{"formula": "MgAg2SnS4", "sg": "P-42m, #111", "xc": "LDA", "mean electron effective mass [m_e]": 0.14}
{"formula": "MgTiRh4Zn2", "sg": "I-4m2, #119", "xc": "r²SCAN", "volume [Å³/atom]": 13.8}
{"formula": "Nb10Pb7", "sg": "P-31m", "xc": "PBEsol", "density of states within about 0.4 eV of the Fermi level [states/eV per atom]": 0.662, "shear modulus (Hill average) [GPa]": 45.75, "Young's modulus (Hill average) [GPa]": 121.3, "elastic constant C11 [GPa]": 191.1, "elastic constant C12 [GPa]": 107.9, "elastic constant C13 [GPa]": 85.65}
{"formula": "CdZn7Se8", "sg": "P3m1, #156", "xc": "MACE-MPA-0 (machine-learned potential)", "elastic constant C44 [GPa]": 19.48, "Poisson's ratio (Hill average)": 0.315, "longitudinal speed of sound in a polycrystal [km/s]": 4.130, "transverse speed of sound in a polycrystal [km/s]": 2.145, "elastic Debye temperature [K]": 246.1}
{"formula": "W3Se3S2Te", "sg": "Cm, #8", "case": "sheared by +6.75% between the [100] and [010] axes", "xc": "r²SCANh", "calculated band gap [eV]": 1.45}
{"formula": "Li3Ge", "sg": "Fm-3m, #225", "xc": "PBEsol", "remark": "doubtful", "mean distance to the nearest neighbour [Å]": 2.667, "lattice constant a [Å]": 6.160, "mean distance from the Li site to its 8 nearest neighbours [Å]": 2.667}
{"formula": "Co4CuRhAl2", "sg": "Cmmm, #65", "xc": "PBEsol", "net magnetic moment [μB/atom]": 0.24}
{"formula": "RuAuNi4Si6", "sg": "Pmm2, #25", "xc": "HISS+SOC", "density of states within about 0.4 eV of the Fermi level [states/eV per atom]": 0.195}
{"formula": "Sr4PbO5", "sg": "I4/mmm, #139", "xc": "PBEsol", "mean electron effective mass [m_e]": 0.19}
{"formula": "LaCuP", "sg": "P63/mmc", "xc": "r²SCAN", "elastic constant C33 [GPa]": 164.9, "elastic constant C44 [GPa]": 66.71, "Poisson's ratio (Hill average)": 0.228, "longitudinal speed of sound in a polycrystal [km/s]": 5.466, "transverse speed of sound in a polycrystal [km/s]": 3.246, "elastic Debye temperature [K]": 394.3}
{"formula": "U2OsC2", "sg": "I4/mmm, #139", "xc": "PBEsol", "lowest optical phonon at the zone centre (negative if imaginary) [cm⁻¹]": 95.22}
{"formula": "RbCdCl2Br", "sg": "P4/mmm", "xc": "HSE06", "formation energy [eV/atom]": -1.50}
{"formula": "C7H6N4Te", "sg": "P-1, #2", "xc": "r²SCAN+D4", "calculated band gap [eV]": 1.73}
{"formula": "BaSeP2O8", "sg": "C2/m, #12", "case": "-3% (001) biaxial strain", "xc": "BEEF-vdW", "energy relative to the unstrained cell [meV/atom]": 12.39, "mean in-plane stress, positive in tension [GPa]": -4.414}
{"formula": "C15 HfFe2", "sg": "Fd-3m, #227", "xc": "WC", "density of states within about 0.2 eV of the Fermi level [states/eV per atom]": 0.706, "spin polarisation near the Fermi level [%]": -0.67, "largest spin moment on one atom [μB]": 1.903}
{"formula": "Ca2Ag8BiSb", "sg": "P-4m2", "xc": "PBEsol", "lowest optical phonon at the zone centre (negative if imaginary) [cm⁻¹]": 43.74}
{"formula": "Hg8Ge", "sg": "I4/mmm, #139", "xc": "HSE06", "density of states within about 0.2 eV of the Fermi level [states/eV per atom]": 0.369}
{"formula": "Pb2HfZrO6", "sg": "Fm-3m, #225", "xc": "LDA", "formation energy [eV/atom]": -2.87}
{"formula": "C14H18Ag2Cl4N2", "sg": "C2/m, #12", "case": "-3% (001) biaxial strain", "xc": "rVV10", "energy relative to the unstrained cell [meV/atom]": 2.093, "mean in-plane stress, positive in tension [GPa]": -1.041}
{"formula": "Cu2ZnTiS4", "sg": "I-4, #82", "xc": "HSE12s", "calculated band gap [eV]": 2.06}
{"formula": "CaAg2SnSe4", "sg": "I-42m", "xc": "PET-OMAD-S (machine-learned potential)", "remark": "without LO-TO splitting", "highest zone-center phonon frequency [cm-1]": 226}
{"formula": "Nb2BiS6", "sg": "C2/m", "case": "-1% biaxial strain in the (001) plane", "xc": "HSE12s", "calculated band gap [eV]": 0.00}
{"formula": "C4H12F4O2Se2Sn2", "sg": "P-1, #2", "case": "at 1 gigapascals", "xc": "PET-OMat-S+D3(BJ) (machine-learned potential)", "lowest optical phonon at the zone centre (negative if imaginary) [cm⁻¹]": 54.30}
{"formula": "GaAlNBi", "sg": "Pmn21, #31", "case": "in the unit cell of GaAlNSb", "xc": "r²SCAN+D3(BJ)", "density of states within about 0.2 eV of the Fermi level [states/eV per atom]": 0.304}